With rev-vdW-DF2, we obtain for the reaction MoH2Cp2* + H* → MoHCp2* + H2* on Mo(110) precovered with 11.4 H per nm² (slab cell with a surface area of 1.75 nm²) (remark: this method missed its lab check on clean surfaces' barriers; the barrier may be far too high, as the path may not begin at the reactant's lowest pose; the clean surface's value is doubtful; the clean surface's cell may differ in width) a transition-state destabilization relative to the clean surface, both energies referenced to the gas (positive = less stable) of 0.99 eV.
With optB88-vdW//rev-vdW-DF2, we obtain for the reaction RhCl(PF3)2* + H* → Rh(PF3)2* + HCl* on Rh(111) precovered with 12.7 H per nm² (slab cell with a surface area of 1.57 nm²) (remark: the same calculation in rev-vdW-DF2 missed its lab check on clean surfaces' barriers; the clean surface's cell may differ in width; the clean surface's value is doubtful) a transition-state destabilization relative to the clean surface, both energies referenced to the gas (positive = less stable) of 0.22 eV.
Calculations on the formation of N2* and O* from N2O* on the Ru(0001) slab with EtCp preadsorbed at a surface density of 1.9 nm⁻² (slab cell with a surface area of 1.59 nm²) with r2SCAN+rVV10//rev-vdW-DF2 (remark: the same calculation in rev-vdW-DF2 missed its lab check on clean surfaces' barriers; the barrier may be too high, as the path starts above the reactants' lowest state; the saddle has no imaginary mode on a rigid slab; the saddle is mainly another motion than the bond's breaking; the clean surface's value is doubtful; the clean surface's cell may differ in width) yield a transition-state destabilization relative to the clean surface, both energies referenced to the gas (positive = less stable) of 0.23 eV.
With r2SCAN+rVV10//rev-vdW-DF2, we obtain for the loss of CH3 from Al(CH3)3* to give Al(CH3)2* + CH3* on Al-terminated θ-CuAl2(001) already covered by 6.8 CH3 per nm² (slab cell with a surface area of 1.46 nm²) (remark: the same calculation in rev-vdW-DF2 missed its lab check on clean surfaces' barriers; the surface itself rearranges; the layer rearranges into a higher form than its reference, and a lower one may exist; it binds differently on the clean surface) a transition-state destabilization relative to the clean surface, both energies referenced to the gas (positive = less stable) of 1.30 eV.
Calculations on the reaction NH3* → NH2* + H* on Ir(111) precovered with 3.1 acac per nm² (1.61 nm² cell, acac: acetylacetonate) with optB88-vdW//rev-vdW-DF2 (remark: the same calculation in rev-vdW-DF2 missed its lab check on clean surfaces' barriers; the layer has a lower arrangement that the search missed; the layer rearranges into a lower form than its reference; the search may have missed a lower arrangement of the layer; the clean surface's cell may differ in width) yield a transition-state destabilization relative to the clean surface, both energies referenced to the gas (positive = less stable) of 0.43 eV.
With rev-vdW-DF2, we obtain for the reaction Co(iPr-amd)2* → Co(CH3CH(CH3)NC(CH2)NCH(CH3)CH3)(iPr-amd)* + H* on Si-terminated CoSi2(111) precovered with 5.4 Cl per nm² (1.49 nm² cell, iPr-amd: N,N'-diisopropylacetamidinate) (remark: this method missed its lab check on clean surfaces' barriers; the clean surface was searched harder than the layer; it binds differently on the clean surface) a transition-state destabilization relative to the clean surface, both energies referenced to the gas (positive = less stable) of 1.10 eV.
With optB88-vdW//rev-vdW-DF2, we obtain for the reaction SiHCl3* → SiHCl2* + Cl* on Ni/Si-terminated NiSi(111) precovered with 2.6 Si per nm² (1.16 nm² cell) (remark: the same calculation in rev-vdW-DF2 missed its lab check on clean surfaces' barriers; the clean surface was searched harder than the layer) a transition-state destabilization relative to the clean surface, both energies referenced to the gas (positive = less stable) of 0.46 eV.
With rev-vdW-DF2, we obtain for the decomposition of adsorbed CO2 to adsorbed CO and adsorbed O on silicon-terminated tetragonal MoSi2(112) with 12.1 preadsorbed oxygen atoms per square nanometer (slab cell with a surface area of 1.24 nm²) (remark: this method missed its lab check on clean surfaces' barriers; the layer has a lower arrangement that the search missed; the barrier may be too high, as the path starts above the reactants' lowest state; the surface itself rearranges; the layer rearranges into a higher form than its reference, and a lower one may exist; may include a further rebuilding of the surface; it binds differently on the clean surface) a transition-state destabilization relative to the clean surface, both energies referenced to the gas (positive = less stable) of 0.94 eV.